{"compound": "B1 GaN", "system": "Ru_Ga center, sublattice concentration 1/16", "method": "GGA-PBEsol", "energy of substitution [eV]": 2.2}
{"compound": "SnZrCl6", "space_group": "R-3", "system": "Sb_Sn center, sublattice concentration 1/4", "method": "LDA", "remark": "doubtful: it includes the strain energy of another functional's geometry", "energy of substitution [eV]": 1.8}
{"compound": "Ag7Al", "space_group": "P4/mmm", "system": "Ni_Al center, sublattice concentration 1/4", "method": "r²SCAN+rVV10", "remark": "doubtful", "energy of substitution [eV]": 0.9}
{"compound": "alpha-Ti3C2Si", "system": "Zr_Ti center (3-fold site), sublattice concentration 1/24", "method": "r²SCAN", "energy of substitution [eV]": 0.4}
{"compound": "ordered In0.5Ga0.5P0.5As0.5", "space_group": "Pmm2", "system": "S_P center (next to 2 Ga and 2 In), sublattice concentration 1/8", "method": "rMS-RPBEl", "remark": "doubtful: it includes the strain energy of another functional's geometry", "energy of substitution [eV]": 0.4}
{"compound": "MgCuIn4", "space_group": "I4/mcm", "system": "Cd substituting for Mg, 1 in 4", "method": "GGA-PBEsol", "energy of substitution [eV]": 0.3}
{"compound": "CuC2N3", "space_group": "Cmcm", "system": "Ge_C center, sublattice concentration 1/12", "method": "LDA", "remark": "doubtful: it includes the strain energy of another functional's geometry", "energy of substitution [eV]": 1.5}
{"compound": "Co2AlSi2", "space_group": "P-3m1", "system": "Ir_Al center, sublattice concentration 1/6", "method": "r²SCAN+SOC", "remark": "doubtful: it includes the strain energy of another functional's geometry", "energy of substitution [eV]": 2.3}